r2SCAN meta-GGA predicts that tetragonal MnFe2Ir [P4/mmm, #123] has a field gradient's asymmetry (Fe) of 0.27.
r2SCAN meta-GGA predicts that recoil-free γ-ray resonance absorption by iridium-193 in orthorhombic TiRhIrCu [Pmmm, #47] has a quadrupole splitting (Ir) of -2.36 mm/s, a field gradient Vzz (Ir) of -13.6 ×10²¹ V/m² and a field gradient's asymmetry (Ir) of 0.88.
r2SCAN+rVV10 gives monoclinic HgInGaCl4 [C2/m, #12] a field gradient Vzz (Hg) of 3.35 ×10²¹ V/m², a field gradient's asymmetry (Hg) of 0.46, a quadrupole coupling size (Hg) of 31.4 MHz and a highest NQR line (Hg) of 16.2 MHz.
r2SCAN+rVV10 predicts that Ti3AlN(110) (Pm-3m) grown on Sc4C3(110) (I-43d) has an interface dipole of 0.70 eV.
r2SCAN + SOC gives orthorhombic Lu3BC3 [Cmcm, #63] (remark: The undoped crystal's own electrons and holes change the coefficient by 10 μV/K or more up to 10²¹ per cm³ at 300 K, up to 10²¹ at 600 K and up to 10²¹ at 900 K, and the second set's often at heavier doping and lower temperature too. Those values, of which some even have their sign reversed, hang on the overlap, and on giving electrons and holes the same relaxation time. r2SCAN can close a real gap) a undoped Seebeck coefficient (b, 300 K) of 8 μV/K.
r2SCAN + SOC gives tetragonal Ti2In5 [P4/mbm, #127] a magnetic anisotropy constant of -0.073 MJ/m³ and a magnetic anisotropy energy of -0.035 meV per magnetic atom.
r2SCAN+U gives tetragonal La3Ni2O6 [I4/mmm, #139] a bulk modulus of 140 GPa.
r2SCAN + SOC predicts that orthorhombic BaYAgS3 [Cmcm, #63] has a undoped Seebeck coefficient (900 K) of -338 μV/K.
r2SCAN meta-GGA gives hexagonal Eu2Ni2Br [P-6m2, #187] a states at Fermi level of 0.60 per eV per atom and an unenhanced Sommerfeld coefficient of 7.10 mJ/(mol K²).
r2SCAN meta-GGA gives hexagonal La3IrIn3Sn2 [P-62m, #189] a field gradient's asymmetry (La) of 0.99, a field gradient Vzz (Ir) of 7.00 ×10²¹ V/m² and a field gradient's asymmetry (Ir) of 0.00.
r2SCAN meta-GGA gives Y11Pt4Zn9 [Cmmm] a field gradient Vzz (Pt) of 25.3 ×10²¹ V/m² and a field gradient's asymmetry (Pt) of 0.24.
r2SCAN meta-GGA gives recoil-free γ-ray resonance absorption by iridium-193 in orthorhombic Ca2IrPdAl4 [Amm2, #38] a quadrupole splitting (Ir) of 3.06 mm/s, a field gradient Vzz (Ir) of 19.8 ×10²¹ V/m² and a field gradient's asymmetry (Ir) of 0.10.
r2SCAN meta-GGA gives orthorhombic SrZnPu2N4 [Cmcm, #63] a quadrupole coupling size (Zn) of 10.9 MHz and a highest NQR line (Zn) of 3.11 MHz.
r2SCAN meta-GGA predicts that recoil-free γ-ray resonance absorption by gold-197 in hexagonal Sc3Au2In3 [P-62m, #189] has a quadrupole splitting (Au) of 0.78 mm/s, a field gradient Vzz (Au) of 7.37 ×10²¹ V/m² and a field gradient's asymmetry (Au) of 0.00.
GW (G₀W₀@r2SCAN) gives orthorhombic Cu2MgSiSe2S2 [Fmm2, #42] a computed band gap of 2.61 eV.
GW (G₀W₀@r2SCAN) predicts that monoclinic Cu2MgSiSe3S [Cm, #8] has a computed band gap of 2.37 eV.